Simulation summary

gas-phase dissociative electron attachment e⁻ + SiHMe2 → SiMe2 + H⁻ by B2GP-PLYP-D3(BJ)//ωB97X-D3(BJ) (remark: not checked against measurements) → thermodynamic threshold energy at 0 K 2.30 eV
gas-phase reaction Co(acac)(C2H4)2 + NH3 → Co(NH2)(C2H4)2 + Hacac, acac: acetylacetonato by ωB97M-V//PBE0-D3(BJ) (remark: not checked against measurements; a ground state's spin is unsure) → heat of reaction at 298 K (ΔH, negative if exothermic) 125.5 kJ/mol, reaction free energy at 298 K and 1 bar 112 kJ/mol, reaction free energy at 500 K and 1 bar 101 kJ/mol, reaction free energy at 700 K and 1 bar 90 kJ/mol
Si–N bond cleavage in the silicon nitride cluster model Si(OH)3-N(SiH3)2 by HF with HCl in aqueous solution, microsolvated by 3 additional H2O, c(preassociated etchant) = 1 mol/L, associative path by LC-ωPBE-D3(BJ)/SMD//B3LYP-D4 (remark: this method missed its lab check; the change with temperature is unreliable; ωB97M-V's Si-N barriers are far below those from measured etch rates) → per-bond log10 TST rate (rate in s⁻¹) for 1 M preassociated etchant at T = 80 °C 2.9
InGaZnO4 quenched into the amorphous state at 270 K ps⁻¹, Zn atom (neighbours O at 1.97, 1.98, 2.07 and 2.10 Å; nearest metal Ga at 2.83 Å; 4.38 Å from the defect) at an O vacancy (charge +1; the missing O was bonded to 1 In, 1 Ga and 2 Zn; nearest metals Ga at 1.6 Å, Zn at 2.1 Å, In at 2.3 Å, Zn at 2.7 Å and Ga at 3.4 Å) by HSE06 on r2SCAN geometries (remark: not checked against measurements; a learned potential made the glass; the structure isn't a minimum in HSE06; the isotropic part lacks core polarization; this form is never the stable one in HSE06) → isotropic ⁶⁷Zn hyperfine coupling constant 9.1 MHz, ⁶⁷Zn hyperfine tensor eigenvalue closest to zero 8.8 MHz, intermediate-magnitude ⁶⁷Zn A-tensor principal component 9.1 MHz, ⁶⁷Zn hyperfine principal value (largest in magnitude) 9.3 MHz
bixbyite In2O3 (Ia-3), complex formed by H in an interstitial position and a substitutional C impurity at the O site, charge -1, atom: C with 1 H at 1.10 Å and 4 In at 2.15 to 2.32 Å, part of the defect by DFT-r2SCAN → ground-state Bader charge of C -1.26 e
surface reaction H2O* → OH* + H* over Ru(10-15) in the presence of 1.8 adsorbed acac groups per nm², 1.69 nm² cell, acac: acetylacetonate by harmonic transition-state theory on RPBE//rev-vdW-DF2 (remark: the barrier may be far too high, as the path may not begin at the reactant's lowest pose) → log10 of the forward rate coefficient in s⁻¹ at 200 °C 4.1, log10 of the forward rate coefficient in s⁻¹ at 300 °C 5.8, log10 of the forward rate coefficient in s⁻¹ at 400 °C 7.0, log₁₀(k_−1/s⁻¹), reverse step, per site with θ = 1 for each reacting adsorbate, T = 300 °C -0.4
α-quartz SiO2, complex formed by a substitutional F impurity at the O site and a substitutional As impurity at the Si site, charge +1, spin 1/2, about C1 symmetry, nucleus: As with 3 O at 1.69 to 1.72 Å, part of the defect and with the most spin by DD-PBE0 on HSE06 geometries (remark: this charge is never the stable one) → quadrupole coupling constant e²qQ/h of ⁷⁵As -31.5 MHz, net spin within the atom's Voronoi cell 0.427 electrons
bare (0001) surface of α-Al2O3, N atom (bonded to 2 C and Zr) of intact adsorbed Zr(NEtMe)4, θ = 0.73 nm⁻² by r2SCAN on r2SCAN+rVV10 geometries → ground-state Bader charge of N -1.25 e, Bader charge on core-ionised N, counting the hole's positive charge -1.19 e, increase in the adsorbate's Bader electron population with the core hole (an overestimate of the charge transfer) 0.19